Simulation summary

Crystal & Case & Theory & Remark & Result \\
\hline
SiO2 on the {0001} faces of 4H-SiC & Si atom (bonded to 3 O at 1.64 to 1.66 Å and 1 Si at 2.49 Å; 1.3 Å from the defect's centre; 4.6 Å into the amorphous SiO2 from the interface at the C face (000-1) of 4H-SiC) at an O vacancy (charge 0; 4.3 Å into the amorphous SiO2 from the interface at the C face (000-1) of 4H-SiC) in a stack & HSE06 ΔSCF & atoms' shifts narrowly missed their lab check; one small model of the interface; the frozen core made Si's shifts 12% too large in test molecules; includes this model's interface dipole & core-level Si 2p binding-energy shift (relative to the mean line inside the 4H-SiC without the defect) 1.78 eV \\
Si(111) with an overlayer of SiO2 & Si atom (bonded to 3 O at 1.62 to 1.64 Å and 1 Si at 2.45 Å; 1.3 Å from the defect's centre; 6.1 Å into the amorphous SiO2 from the other interface) at an O vacancy (charge 0; 5.6 Å into the amorphous SiO2 from the interface) in a stack & HSE06 ΔSCF & atoms' shifts narrowly missed their lab check; one small model of the interface; the frozen core made Si's shifts 12% too large in test molecules; includes this model's interface dipole & core-level Si 2p binding-energy shift (relative to the mean line inside the Si without the defect) 3.00 eV \\